Calculations on ZnSnAsP [I212121] with strained cells' levels (r2SCAN, without spin-orbit coupling) yield a hole deformation potential of 1.8 eV.
Calculations on GaAlAsP [R3m] (temperature: 600, bands: hse06, carriers: holes, doping: 19) with strained cells' levels (r2SCAN, without spin-orbit coupling) yield a hole deformation potential of 3.7 eV.
With strained cells' levels (r2SCAN, without spin-orbit coupling), we obtain for ZnAlBS4 [I-4] a hole deformation potential of 1.1 eV.
Calculations on Ba3In4O9 [R32] with strained cells' levels (r2SCAN, without spin-orbit coupling) yield a hole deformation potential of 1.4 eV.
Calculations on Ba3GaN3 [P6_3/m] with strained cells' levels (r2SCAN, without spin-orbit coupling) yield a hole deformation potential of 1.1 eV.
Calculations on Ba5Ce4ZrO15 [C2/m] with strained cells' levels (r2SCAN, without spin-orbit coupling) yield a hole deformation potential of 0.6 eV.
With strained cells' levels (r2SCAN, without spin-orbit coupling), we obtain for BaSiN2 [Cmce] a hole deformation potential of 3.0 eV.
Calculations on ZrI2 [R3m] with strained cells' levels (r2SCAN, without spin-orbit coupling) yield a hole deformation potential of 0.7 eV.